Computed values

Compound & Symmetry & System & Functional & Result \\
\hline
orthorhombic Fe$_3$Co$_4$Ni$_5$ & Pmm2, orthorhombic & - & PBEsol & mean density of states in a window of roughly ±0.4 eV centred on E$_F$ 0.887 states/eV per atom; spin polarization near E$_F$ -45.06 %; largest atomic spin magnetic moment 2.739 μB \\
orthorhombic NbWO$_4$ & Pmn2$_1$, orthorhombic & applied [100]–[001] shear of +4.5% & r2SCAN+rVV10 & mean density of states in a window of roughly ±0.4 eV centred on E$_F$ 0.393 states/eV per atom \\
InSb & Cmcm & - & PBEsol & mean density of states in a window of roughly ±0.4 eV centred on E$_F$ 0.380 states/eV per atom; structural energy difference relative to the P4/mmm form -95.77 meV per atom \\
rhombohedral Y$_2$Zn$_{17}$ & R-3m, rhombohedral & uniaxial strain ε = +2.4% along [0001] & PBE+D2 & mean density of states in a window of roughly ±0.4 eV centred on E$_F$ 0.237 states/eV per atom \\
CrMn2Te3 & C2/m & - & PBEsol & mean density of states in a window of roughly ±0.4 eV centred on E$_F$ 0.594 states/eV per atom; spin polarization near E$_F$ -40.03 %; largest atomic spin magnetic moment 3.692 μB \\
orthorhombic WSnS$_2$Te$_2$ & Imm2, orthorhombic & - & LAK & mean density of states in a window of roughly ±0.4 eV centred on E$_F$ 0.321 states/eV per atom \\
TiNbC2 & P4/mmm & - & PBEsol & mean density of states in a window of roughly ±0.4 eV centred on E$_F$ 0.318 states/eV per atom; ΔE vs. R-3m order 1.263 meV per atom \\
tetragonal SnCuS$_2$ & P4mm, tetragonal & under 2 GPa & vdW-DF & mean density of states in a window of roughly ±0.4 eV centred on E$_F$ 0.371 states/eV per atom \\